Relaxed structures from a DFT study of interstitial Be at the threading mixed (a+c) dislocation in GaN (P63mc)

They can include metastable forms and reference structures, such as a clean host or a free molecule. Learned potentials proposed many of the starting structures, and made any amorphous part.

The defect in the dipole's cell (BeGa336N336, charge +2), relaxed in r2SCAN:
673
Lattice="19.2073 -19.3712 2.4399 18.9034 19.3712 -3.2153 0 0 10.3674" pbc="T T T"
N 21.716 9.216 -1.772
N 16.987 11.975 -1.821
N 23.348 11.996 -1.79
N 20.191 11.978 -1.738
N 15.598 14.807 -1.739
N 18.783 14.756 -1.625
N 21.949 14.761 -1.622
Ga 28.032 7.465 -1.527
Ga 13.697 10.136 -1.489
Ga 15.299 7.277 -1.355
Ga 26.448 10.173 -1.381
N 20.654 17.536 -1.413
N 17.495 17.561 -1.408
Ga 24.907 7.433 -1.212
Ga 16.913 10.1 -1.237
Ga 23.304 10.162 -1.179
Ga 15.393 12.918 -1.239
Ga 24.946 12.922 -1.185
Ga 26.61 4.729 -1.148
Ga 18.549 7.343 -1.128
Ga 21.753 7.392 -1.085
Ga 20.126 10.128 -1.132
Ga 18.607 12.888 -1.092
Ga 21.793 12.907 -1.076
Ga 23.491 4.665 -0.95
Ga 20.323 4.615 -0.917
Ga 17.239 15.689 -0.945
Ga 20.402 15.672 -0.913
Ga 28.614 2.093 -0.805
Ga 25.42 1.962 -0.713
Ga 19.116 18.451 -0.689
Ga 35.35 0.964 -0.62
Ga 32.19 1.24 -0.622
Ga 19.123 1.827 -0.633
Ga 22.277 1.879 -0.649
Ga 24.168 -0.864 -0.358
Ga 27.253 -0.687 -0.381
N 32.596 4.812 -0.414
N 7.079 4.647 -0.272
Ga 12.845 0.541 -0.129
Ga 34.171 3.775 -0.127
N 10.356 4.581 -0.098
Ga 9.882 0.846 0.034
Ga 6.736 0.918 0.045
N 8.86 7.401 -0.046
Ga 3.576 0.923 0.06
N 10.527 10.203 0.136
N 29.521 4.833 0.233
N 12.12 7.323 0.248
Ga 16.778 -3.797 0.301
Ga 5.444 3.699 0.269
Ga 8.654 3.667 0.34
Ga 28.035 -6.349 0.359
N 31.565 -4.393 0.445
N 13.727 4.404 0.422
N 27.964 7.488 0.414
Ga 7.206 6.47 0.463
N 13.734 10.162 0.48
Ga 11.928 3.574 0.569
Ga 31.188 4.22 0.632
N 15.331 7.276 0.616
N 26.4 10.194 0.562
N 12.198 -4.769 0.713
Ga 10.426 6.411 0.66
N 24.886 7.423 0.734
N 16.925 10.114 0.726
N 15.391 12.95 0.724
Ga 15.391 -6.586 0.816
N 26.585 4.694 0.795
N 18.566 7.327 0.834
N 20.119 10.134 0.824
N 23.278 10.171 0.771
N 24.896 12.954 0.763
N 10.642 -7.433 0.87
Ga 31.328 -6.346 0.903
N 17.122 4.503 0.93
Ga 29.589 6.645 0.861
N 21.756 7.377 0.868
Ga 12.087 9.191 0.91
N 18.586 12.913 0.866
N 21.758 12.931 0.877
N 33.564 -1.681 1.04
N 20.355 4.581 1.042
N 23.515 4.626 1
Ga 13.675 6.282 1.042
Ga 28.011 9.294 1.046
N 17.157 15.718 1.011
N 20.341 15.706 1.042
N 30.527 -1.56 1.128
N 7.553 -7.382 1.228
Ga 13.839 -4.057 1.172
Be 30.599 -3.285 1.211
N 25.511 1.878 1.245
N 28.72 2.006 1.157
Ga 15.291 9.156 1.228
Ga 13.726 12.02 1.164
Ga 12.274 -6.578 1.32
N 9.227 -4.661 1.26
N 35.351 1.011 1.338
N 32.138 1.197 1.336
N 16.003 1.642 1.346
N 19.161 1.782 1.325
N 22.33 1.836 1.308
Ga 26.493 6.544 1.298
Ga 24.878 9.257 1.334
N 19.049 18.491 1.263
Ga 33.32 -3.558 1.38
Ga 28.176 3.846 1.376
Ga 16.955 6.392 1.417
Ga 18.522 9.191 1.425
Ga 16.961 11.965 1.398
Ga 23.349 11.996 1.445
Ga 10.69 -9.231 1.483
N 6.171 -4.603 1.496
Ga 23.365 6.486 1.511
Ga 21.722 9.226 1.46
Ga 20.175 11.973 1.49
Ga 15.498 14.775 1.487
N 11.2 -1.98 1.557
N 21.073 -0.962 1.641
N 24.243 -0.919 1.594
N 27.431 -0.859 1.567
Ga 15.586 3.513 1.581
Ga 20.188 6.449 1.55
Ga 18.737 14.738 1.6
Ga 21.922 14.748 1.609
N 8.063 -1.843 1.683
N 14.757 -1.362 1.694
N 17.893 -1.055 1.708
Ga 18.798 3.652 1.739
Ga 25.123 3.743 1.664
Ga 9.165 -6.497 1.771
Ga 10.83 -3.817 1.841
N 4.908 -1.827 1.767
Ga 35.188 -0.868 1.776
N 12.828 0.575 1.8
Ga 21.985 3.702 1.756
N 34.109 3.804 1.806
Ga 17.445 17.53 1.815
Ga 20.617 17.514 1.816
N 23.029 -3.705 1.917
Ga 32.072 -0.703 1.863
N 19.865 -3.747 2
N 26.285 -3.677 1.951
N 3.597 0.948 2.015
N 6.76 0.947 1.999
N 9.897 0.89 1.986
Ga 23.964 0.96 2.018
Ga 27.187 1.055 1.964
N 23.067 -14.723 2.127
N 24.812 -6.458 2.148
Ga 7.774 -3.701 2.133
Ga 17.658 0.832 2.093
Ga 20.794 0.914 2.06
Ga 30.485 1.919 2.123
Ga 33.826 1.942 2.12
N 19.895 -14.724 2.19
N 21.616 -6.487 2.169
N 16.763 -3.881 2.237
Ga 14.648 0.58 2.243
N 5.468 3.726 2.227
N 21.624 -11.981 2.265
N 24.823 -11.968 2.255
N 20.086 -9.249 2.346
N 23.263 -9.224 2.254
N 26.483 -9.203 2.324
N 28.061 -6.428 2.326
Ga 4.65 -3.686 2.263
Ga 25.875 -1.785 2.317
Ga 29.019 -1.817 2.345
N 8.685 3.707 2.303
N 16.777 -14.667 2.378
N 18.468 -11.974 2.42
N 18.467 -6.538 2.353
Ga 19.539 -1.882 2.42
Ga 22.701 -1.833 2.354
Ga 12.874 -1.397 2.399
Ga 9.708 -0.997 2.384
N 31.043 3.79 2.447
N 7.23 6.495 2.424
Ga 19.619 -18.451 2.536
N 29.699 -3.742 2.462
Ga 16.38 -2.035 2.519
Ga 3.366 -0.919 2.502
Ga 6.53 -0.924 2.456
N 11.961 3.605 2.528
N 16.934 -9.255 2.601
Ga 24.664 -4.583 2.626
N 10.461 6.438 2.627
Ga 21.476 -15.683 2.727
N 15.341 -11.927 2.729
Ga 21.477 -4.622 2.665
Ga 11.562 1.704 2.718
Ga 2.05 1.849 2.742
Ga 8.386 1.823 2.731
Ga 5.217 1.856 2.719
Ga 18.339 -15.68 2.836
Ga 23.225 -7.37 2.828
N 15.335 -6.559 2.754
N 31.378 -6.346 2.846
Ga 18.377 -4.684 2.839
Ga 27.986 -4.56 2.812
N 29.539 6.551 2.797
Ga 20.058 -12.921 2.935
Ga 23.217 -12.908 2.853
Ga 21.688 -10.155 2.929
Ga 24.864 -10.129 2.911
Ga 20.078 -7.412 2.933
Ga 26.424 -7.339 2.885
Ga 32.689 4.669 2.854
N 12.115 9.203 2.883
N 13.784 -9.237 2.993
N 13.723 -3.775 2.989
Ga 7.099 4.618 2.95
N 13.73 6.301 3.02
N 27.967 9.252 2.986
Ga 18.545 -10.166 3.104
Ga 28.079 -10.118 3.057
Ga 10.358 4.534 3.114
N 13.716 12.075 3.139
Ga 16.936 -12.889 3.163
N 12.202 -11.889 3.181
Ga 16.962 -7.438 3.217
Ga 29.694 -7.303 3.196
N 26.444 6.494 3.241
Ga 8.847 7.381 3.17
N 15.309 9.173 3.199
N 12.212 -6.523 3.259
Ga 15.31 -4.719 3.312
N 33.141 -3.568 3.309
N 28.091 3.747 3.32
N 24.852 9.237 3.28
Ga 15.414 -10.133 3.429
N 10.633 -9.201 3.425
N 16.975 6.38 3.382
N 18.529 9.193 3.385
N 21.713 9.217 3.412
Ga 10.488 10.192 3.353
N 16.966 11.99 3.364
N 20.181 11.983 3.446
N 23.344 11.997 3.394
Ga 31.381 -4.478 3.519
N 15.529 3.523 3.522
Ga 29.658 4.787 3.503
N 20.177 6.428 3.506
N 23.332 6.455 3.46
Ga 12.077 7.294 3.458
N 15.488 14.833 3.452
Ga 13.845 -12.766 3.571
N 25.056 3.696 3.607
N 18.748 14.764 3.559
N 21.936 14.763 3.562
Ga 13.836 -7.439 3.654
N 9.104 -6.457 3.714
N 35.104 -0.831 3.727
N 18.757 3.623 3.696
N 21.935 3.66 3.709
Ga 13.752 4.414 3.653
Ga 28.028 7.468 3.66
Ga 13.683 10.152 3.682
N 10.733 -3.733 3.776
N 32.049 -0.611 3.791
Ga 15.295 7.283 3.825
Ga 26.447 10.174 3.803
N 20.639 17.537 3.771
N 17.459 17.566 3.771
Ga 12.263 -10.093 3.85
N 27.058 1.014 3.902
N 30.29 1.38 3.942
Ga 16.904 10.109 3.943
Ga 15.362 12.935 3.937
Ga 12.348 -4.721 3.959
N 17.607 0.79 4.042
N 20.734 0.864 4.013
N 23.884 0.907 3.972
Ga 26.603 4.73 4.038
Ga 24.905 7.434 3.972
Ga 23.302 10.163 4.005
Ga 24.944 12.923 3.999
Ga 10.707 -7.407 4.115
N 7.703 -3.652 4.078
N 33.827 2.059 4.066
Ga 17.073 4.553 4.142
Ga 18.546 7.347 4.054
Ga 21.752 7.393 4.097
Ga 20.122 10.132 4.05
Ga 18.594 12.894 4.09
Ga 21.788 12.909 4.108
N 4.587 -3.645 4.213
Ga 33.461 -1.752 4.246
N 14.608 0.551 4.176
Ga 23.49 4.661 4.231
Ga 17.186 15.696 4.222
N 22.63 -1.889 4.305
N 25.776 -1.837 4.26
N 28.899 -1.721 4.285
N 12.818 -1.323 4.334
N 9.646 -0.943 4.343
Ga 20.321 4.616 4.266
Ga 20.384 15.674 4.268
N 19.48 -1.94 4.373
N 6.466 -0.876 4.411
Ga 28.569 2.098 4.385
N 19.631 -18.422 4.492
Ga 7.577 -7.376 4.47
Ga 9.256 -4.684 4.504
N 16.374 -2.116 4.469
N 3.303 -0.877 4.455
Ga 19.121 1.827 4.549
Ga 22.274 1.876 4.532
Ga 25.419 1.943 4.458
Ga 19.1 18.451 4.491
N 21.412 -4.669 4.615
N 24.595 -4.626 4.578
Ga 30.283 -0.497 4.615
Ga 35.344 0.961 4.566
Ga 32.219 1.211 4.585
Ga 15.975 1.716 4.569
N 21.488 -15.66 4.681
Ga 6.161 -4.616 4.733
Ga 27.263 -0.75 4.749
N 11.498 1.792 4.676
N 1.996 1.888 4.694
N 5.169 1.897 4.673
N 8.345 1.874 4.687
N 18.33 -15.652 4.786
N 23.225 -12.891 4.808
N 23.204 -7.39 4.784
N 26.426 -7.353 4.849
N 18.293 -4.747 4.783
N 27.864 -4.555 4.784
Ga 11.145 -2.067 4.791
Ga 24.166 -0.874 4.822
N 32.553 4.761 4.78
N 20.044 -12.908 4.885
N 21.672 -10.155 4.88
N 24.87 -10.124 4.869
N 20.03 -7.438 4.881
Ga 8.03 -1.876 4.911
Ga 14.723 -1.282 4.931
Ga 17.861 -0.994 4.93
Ga 21.023 -0.921 4.866
N 7.08 4.649 4.912
N 18.503 -10.175 5.049
N 28.109 -10.103 5.024
Ga 4.876 -1.848 4.996
N 16.89 -12.888 5.106
Ga 22.965 -3.675 5.135
Ga 26.134 -3.613 5.123
Ga 12.844 0.541 5.055
Ga 34.16 3.763 5.061
N 10.355 4.583 5.085
N 8.863 7.408 5.138
N 16.889 -7.479 5.16
N 29.726 -7.282 5.172
N 15.189 -4.815 5.25
Ga 19.833 -3.71 5.231
Ga 9.881 0.847 5.218
Ga 3.573 0.923 5.244
Ga 6.735 0.918 5.229
Ga 18.096 -17.512 5.251
N 10.53 10.236 5.328
Ga 19.946 -14.76 5.425
Ga 23.102 -14.752 5.356
N 15.347 -10.173 5.37
Ga 21.603 -6.465 5.402
Ga 24.778 -6.433 5.376
Ga 29.419 -3.539 5.411
N 29.545 4.812 5.433
N 12.118 7.33 5.433
N 13.748 -12.87 5.511
Ga 21.65 -11.995 5.498
Ga 24.829 -11.981 5.481
Ga 23.261 -9.22 5.482
Ga 26.458 -9.204 5.545
Ga 28.005 -6.425 5.516
N 31.27 -4.36 5.469
Ga 16.776 -3.799 5.484
Ga 5.443 3.7 5.453
Ga 8.654 3.668 5.524
Ga 16.839 -14.734 5.614
Ga 20.105 -9.246 5.582
N 13.759 -7.481 5.593
Ga 18.481 -6.514 5.595
N 13.725 4.407 5.605
Ga 7.207 6.473 5.647
N 27.973 7.481 5.598
Ga 18.512 -12 5.659
N 13.735 10.16 5.655
N 26.403 10.191 5.746
N 12.2 -10.138 5.789
Ga 16.975 -9.273 5.844
Ga 11.927 3.574 5.753
Ga 10.426 6.414 5.844
N 15.33 7.276 5.798
N 12.198 -4.769 5.897
Ga 31.175 4.091 5.878
N 24.885 7.426 5.917
N 16.926 10.113 5.908
N 15.405 12.954 5.908
N 24.898 12.953 5.947
Ga 15.393 -11.981 5.977
Ga 15.39 -6.586 6
Ga 31.285 -6.274 6.013
N 26.581 4.704 5.979
Ga 29.599 6.628 6.047
N 18.564 7.328 6.016
N 20.119 10.135 6.006
N 23.279 10.172 5.954
N 18.592 12.914 6.05
N 10.641 -7.433 6.053
N 17.118 4.504 6.112
N 21.752 7.381 6.05
Ga 12.084 9.198 6.095
N 21.761 12.931 6.061
Ga 13.84 -9.267 6.238
N 33.468 -1.679 6.208
N 20.348 4.584 6.225
N 23.5 4.639 6.18
Ga 13.673 6.284 6.226
Ga 28.015 9.288 6.23
N 17.202 15.73 6.182
N 20.356 15.709 6.222
N 28.635 2.027 6.325
Ga 13.761 11.986 6.346
Ga 12.27 -11.925 6.424
N 7.552 -7.381 6.412
N 9.225 -4.661 6.443
Ga 13.839 -4.057 6.356
N 25.444 1.919 6.414
Ga 15.296 9.15 6.412
N 19.065 18.495 6.444
Ga 12.273 -6.578 6.504
Ga 33.123 -3.553 6.501
N 30.292 -0.477 6.525
N 35.354 1.017 6.526
N 32.245 1.326 6.511
N 15.997 1.643 6.529
N 19.149 1.784 6.507
N 22.303 1.845 6.488
Ga 26.493 6.55 6.481
Ga 24.879 9.259 6.518
Ga 28.176 3.859 6.57
Ga 16.954 6.392 6.601
Ga 18.523 9.19 6.608
Ga 21.721 9.228 6.643
Ga 16.975 11.958 6.583
Ga 23.351 11.996 6.629
Ga 10.69 -9.232 6.668
N 6.166 -4.602 6.68
N 11.198 -1.98 6.741
N 27.198 -0.731 6.674
Ga 20.186 6.451 6.734
Ga 23.36 6.494 6.694
Ga 20.18 11.971 6.673
Ga 15.594 14.775 6.663
N 21.042 -0.957 6.822
N 24.175 -0.903 6.777
Ga 15.583 3.515 6.764
Ga 25.104 3.77 6.845
Ga 18.764 14.738 6.783
Ga 21.932 14.748 6.792
N 8.06 -1.843 6.867
N 14.75 -1.363 6.877
N 17.88 -1.054 6.892
Ga 35.149 -0.866 6.948
Ga 18.793 3.654 6.922
Ga 21.976 3.709 6.939
Ga 9.164 -6.497 6.954
Ga 10.829 -3.817 7.025
N 4.902 -1.827 6.95
Ga 32.1 -0.592 7.045
N 12.824 0.575 6.984
N 34.134 3.85 6.995
Ga 17.472 17.536 7.001
Ga 20.629 17.516 6.999
N 22.959 -3.702 7.093
N 26.057 -3.636 7.076
Ga 27.084 1.131 7.14
N 18.041 -17.467 7.204
N 19.838 -3.748 7.182
N 3.596 0.947 7.198
N 6.758 0.947 7.183
N 9.895 0.891 7.169
Ga 20.776 0.918 7.244
Ga 23.926 0.975 7.2
Ga 30.375 1.529 7.201
N 23.064 -14.725 7.311
N 24.799 -6.454 7.34
Ga 7.772 -3.701 7.316
N 29.093 -3.391 7.335
Ga 28.861 -1.411 7.272
Ga 17.649 0.833 7.277
Ga 33.857 1.999 7.322
N 19.89 -14.727 7.374
N 21.621 -11.985 7.449
N 24.821 -11.971 7.439
N 23.259 -9.229 7.436
N 21.605 -6.49 7.355
N 16.752 -3.882 7.421
Ga 4.644 -3.686 7.446
Ga 14.645 0.58 7.427
N 5.469 3.727 7.411
N 20.081 -9.255 7.529
N 26.476 -9.209 7.509
N 18.46 -6.543 7.538
N 28.029 -6.441 7.479
Ga 22.656 -1.83 7.536
Ga 25.787 -1.75 7.508
N 8.685 3.708 7.487
N 16.763 -14.676 7.557
N 18.461 -11.98 7.603
Ga 19.52 -1.882 7.604
Ga 12.871 -1.396 7.583
Ga 9.706 -0.997 7.568
Ga 6.527 -0.924 7.639
N 7.233 6.499 7.607
Ga 19.614 -18.453 7.72
Ga 27.592 -4.6 7.743
Ga 16.371 -2.036 7.704
Ga 3.359 -0.919 7.684
N 11.96 3.605 7.711
N 31.049 3.739 7.694
N 16.927 -9.264 7.785
Ga 24.545 -4.583 7.82
N 10.462 6.44 7.81
Ga 21.473 -15.684 7.911
N 15.324 -11.947 7.916
N 15.332 -6.562 7.938
Ga 21.436 -4.626 7.851
Ga 11.56 1.705 7.902
Ga 2.051 1.849 7.925
Ga 8.385 1.824 7.915
Ga 5.216 1.856 7.902
Ga 18.332 -15.682 8.02
Ga 23.215 -12.91 8.038
Ga 23.213 -7.379 8.012
N 31.394 -6.276 8.026
Ga 18.361 -4.688 8.024
Ga 32.669 4.68 8.023
N 29.54 6.55 7.982
Ga 20.054 -12.923 8.119
Ga 21.684 -10.159 8.113
Ga 24.858 -10.135 8.097
Ga 20.071 -7.418 8.118
Ga 26.407 -7.358 8.085
Ga 7.099 4.62 8.134
N 12.12 9.208 8.066
Ga 28.082 -10.108 8.24
N 13.782 -9.242 8.177
N 13.719 -3.777 8.174
N 13.731 6.301 8.204
N 27.968 9.252 8.169
Ga 16.929 -12.896 8.347
Ga 18.541 -10.171 8.287
Ga 10.358 4.535 8.298
N 13.752 12.049 8.313
N 12.199 -11.895 8.362
Ga 16.956 -7.445 8.401
Ga 29.689 -7.258 8.387
N 12.211 -6.525 8.443
N 26.445 6.494 8.425
Ga 8.848 7.385 8.354
N 15.318 9.162 8.382
Ga 15.304 -4.723 8.498
N 33.239 -3.543 8.476
N 28.092 3.743 8.512
N 24.853 9.236 8.464
Ga 10.49 10.198 8.533
Ga 15.406 -10.147 8.612
N 10.635 -9.204 8.608
N 16.978 6.377 8.566
N 23.333 6.458 8.644
Ga 12.077 7.295 8.642
N 18.536 9.187 8.568
N 15.53 3.522 8.706
Ga 29.676 4.765 8.656
N 20.179 6.426 8.69
Ga 13.823 -12.804 8.754
Ga 13.834 -7.443 8.838
N 25.054 3.709 8.791
Ga 13.753 4.414 8.838
N 9.105 -6.458 8.897
Ga 31.788 -4.635 8.947
N 35.14 -0.823 8.899
N 18.759 3.622 8.881
N 21.937 3.663 8.893
Ga 12.263 -10.1 9.035
N 10.733 -3.734 8.959
N 32.126 -0.607 8.966
Ga 12.345 -4.723 9.143
N 27.055 1.059 9.106
N 28.829 -1.418 9.199
N 17.609 0.791 9.226
N 20.737 0.867 9.198
N 23.89 0.918 9.159
N 30.306 1.315 9.153
Ga 10.707 -7.41 9.298
N 7.705 -3.652 9.261
Ga 29.079 -3.258 9.285
N 33.827 2.072 9.281
Ga 17.075 4.551 9.327
N 4.593 -3.645 9.396
N 14.61 0.551 9.36
N 22.635 -1.883 9.492
N 25.798 -1.811 9.471
Ga 33.523 -1.731 9.457
N 12.82 -1.323 9.518
N 9.648 -0.944 9.527
N 19.484 -1.937 9.559
N 3.31 -0.876 9.637
N 6.469 -0.876 9.594
N 19.632 -18.422 9.675
Ga 7.579 -7.378 9.653
Ga 9.257 -4.685 9.688
N 16.376 -2.115 9.654
N 21.416 -4.664 9.803
N 24.6 -4.606 9.782
N 27.796 -4.532 9.784
Ga 30.383 -0.604 9.799
Ga 15.976 1.715 9.753
N 21.491 -15.659 9.864
Ga 6.165 -4.617 9.917
N 11.498 1.791 9.86
N 1.999 1.89 9.878
N 5.171 1.897 9.856
N 8.346 1.874 9.871
N 18.335 -15.649 9.969
N 23.229 -12.887 9.992
N 23.212 -7.385 9.966
N 26.459 -7.319 10.047
N 18.296 -4.744 9.968
Ga 11.147 -2.068 9.975
N 20.048 -12.905 10.068
N 21.677 -10.151 10.064
N 24.88 -10.113 10.054
N 20.035 -7.434 10.065
Ga 8.032 -1.877 10.094
Ga 14.725 -1.282 10.116
Ga 17.863 -0.992 10.115
Ga 21.026 -0.918 10.053
N 18.509 -10.168 10.232
N 28.114 -10.095 10.205
Ga 4.881 -1.848 10.18
N 16.9 -12.872 10.288
N 16.892 -7.475 10.343
Ga 22.965 -3.666 10.333
Ga 18.1 -17.511 10.433
N 29.743 -7.243 10.358
N 15.191 -4.814 10.435
Ga 19.835 -3.708 10.418
Ga 26.141 -3.599 10.358
Ga 23.104 -14.749 10.54
Ga 19.95 -14.758 10.608
N 15.35 -10.166 10.553
Ga 21.608 -6.463 10.586
Ga 24.786 -6.427 10.561
N 13.753 -12.853 10.692
Ga 21.654 -11.992 10.682
Ga 24.834 -11.975 10.666
Ga 23.266 -9.215 10.668
Ga 26.471 -9.186 10.733
Ga 16.855 -14.713 10.801
Ga 18.519 -11.991 10.843
Ga 20.11 -9.242 10.766
N 13.76 -7.48 10.777
Ga 18.484 -6.512 10.778
N 12.2 -10.135 10.974
Ga 16.978 -9.269 11.026
Ga 15.396 -11.975 11.154
Ga 13.841 -9.266 11.42
Ga 12.27 -11.925 11.605
N 18.045 -17.463 12.387
